Formula, System, Functional, Remark, Result
amorphous indium-zinc oxide (1:5 In:Zn), "Zn atom (bonded to 4 O at 1.91 to 2.13 Å), defect-free, quenched sample 1", DFT (r2SCAN), such values missed their lab check; a learned potential made the glass, C_Q (e²qQ/h) of ⁶⁷Zn 27.9 MHz; η (EFG) 0.18
"In-Ga-Zn oxide (amorphous, 1:1:4 metal atomic ratio)", "Zn atom (bonded to 4 O at 1.96 to 2.01 Å), defect-free, quenched sample 2", LAK on r2SCAN geometries, "such values missed their lab check; a learned potential made the glass; the sign means little, as η is near 1", C_Q (e²qQ/h) of ⁶⁷Zn 13.0 MHz
"In-Ga-Zn oxide (amorphous, 1:1:2 metal atomic ratio)", "Zn atom (bonded to 4 O at 1.95 to 2.17 Å), defect-free, quenched sample 4", DFT (r2SCAN), such values missed their lab check; a learned potential made the glass, C_Q (e²qQ/h) of ⁶⁷Zn 23.6 MHz; η (EFG) 0.58
amorphous In-Ga-Zn oxide (In:Ga:Zn = 3:1:2), "Zn atom (bonded to 4 O; 3.96 Å from the defect) at an O vacancy holding one H (charge -1; as H on metal; the missing O was bonded to 2 In and 2 Zn; nearest metals In at 1.3 Å, In at 1.7 Å, In at 2.8 Å, Zn at 3.8 Å and Ga at 3.8 Å)", HSE06 on r2SCAN geometries, "such values missed their lab check; a learned potential made the glass; metals trap two of the electrons, and in HSE06 such forms are almost never as stable as charge +1", C_Q (e²qQ/h) of ⁶⁷Zn 30.7 MHz